Crystal, Symmetry, Case, Functional, Substitution energy [eV]
hexagonal ordered YTe₀.₅Se₀.₅, P6₃/mmc, "substitutional P impurity at the Se site (PSe), substituted fraction x = 1/8", r²SCAN, -0.3